| crystal | space group | method | result | observed |
|---|---|---|---|---|
| ordered BePbAs0.5P1.5 | C2, #5 | DFT-HSE06 | theoretical minimum direct energy gap 0.70 eV | - |
| Rb2MgSnTe4 | I-42m | DFT-HSE06 | theoretical minimum direct energy gap 1.97 eV | - |
| Mn2HgCuO6 | C2/m, #12 | r²SCANh | theoretical minimum direct energy gap 2.64 eV; theoretical energy gap including spin-orbit interaction 2.52 eV; theoretical density 6.10 g/cm³; formation energy with respect to competing phases 10 meV/atom | - |
| Nb2SrO4 | Pbcm, #57 | r²SCANh | theoretical minimum direct energy gap 2.19 eV; theoretical energy gap including spin-orbit interaction 1.86 eV; theoretical density 6.02 g/cm³; formation energy with respect to competing phases -34 meV/atom | - |
| SiSeS | P21/c, #14 | HSE06+D3 | theoretical minimum direct energy gap 3.56 eV; theoretical density 3.23 g/cm³; formation energy with respect to competing phases 7 meV/atom | SiSeS (phase not stated): density 2.63 g/cm³ (orthorhombic, shock-synthesised) |
| AgSeO4 | C2/c, #15 | DFT-HSE06 | theoretical minimum direct energy gap 2.88 eV | - |
| BeAl2SiN4 | Pc | DFT-HSE06 | theoretical minimum direct energy gap 6.54 eV | - |
| CrYTeO6 | P-31c, #163 | DFT-HSE06 | theoretical minimum direct energy gap 4.64 eV | - |
| Cd3PI3 | Cmc21 | DFT-r2SCAN | theoretical minimum direct energy gap 1.91 eV | - |
| 15R-zinc monosulfide | R3m, #160 | HSE06+D3 | theoretical minimum direct energy gap 3.51 eV; theoretical density 4.20 g/cm³; formation energy with respect to competing phases -539 meV/atom | ZnS (cubic, F-43m): band gap 3.68 eV (298 K); ZnS (wurtzite, P63mc): density 4 g/cm³ (293 to 298 K) |
| magnesium metastannate | R3c, #161 | DFT-HSE06 | theoretical minimum direct energy gap 4.32 eV | - |
| ordered BeSe0.5S0.5 | P-4m2, #115 | DFT-HSE06 | theoretical minimum direct energy gap 3.61 eV; theoretical density 3.43 g/cm³; formation energy with respect to competing phases 16 meV/atom | - |
| TlSe-type thallium indium selenide | - | DFT-HSE06 | theoretical minimum direct energy gap 1.10 eV | smallest direct gap 1.36 eV (TlSe type, single crystal, forbidden direct transition, extrapolated to zero pressure, optical absorption) |
| stannite CdCu2SiTe4 | - | r²SCAN+rVV10 | theoretical minimum direct energy gap 0.75 eV | - |
| CdLu2Se4 | Fd-3m, #227 | DFT-HSE06 | theoretical minimum direct energy gap 1.52 eV; theoretical energy gap including spin-orbit interaction 1.36 eV | - |
| Sb4S3 | Pnma, #62 | HSE06+D3 | theoretical minimum direct energy gap 1.89 eV; theoretical density 5.03 g/cm³; formation energy with respect to competing phases 120 meV/atom | - |
| PdK2As2 | Cmcm, #63 | DFT-HSE06 | theoretical minimum direct energy gap 1.59 eV | - |
| VCu3Te2S2 | Cmm2, #35 | DFT-HSE06 | theoretical minimum direct energy gap 1.57 eV | - |
| Au2SnF8 | P-1 | DFT-HSE06 | theoretical minimum direct energy gap 3.14 eV | - |
| SrSi2O5 | C2/c | DFT-HSE06 | theoretical minimum direct energy gap 6.38 eV | - |
| Cu2SiTe3 | Cc, #9 | r²SCANh | theoretical minimum direct energy gap 1.02 eV; theoretical density 5.74 g/cm³; formation energy with respect to competing phases 7 meV/atom | Cu2SiTe3 (cubic or tetragonal): density 5.47 g/cm³ (300 K) |
| SnAg2BaSe4 | Ama2, #40 | DFT-HSE06 | theoretical minimum direct energy gap 1.76 eV | - |
| rutile magnesium difluoride | P42/mnm, #136 | DFT-HSE06 | theoretical minimum direct energy gap 9.47 eV | optical gap 11.8 eV (single crystal) |
| BeSiAsP | Cc | DFT-HSE06 | theoretical minimum direct energy gap 1.71 eV | - |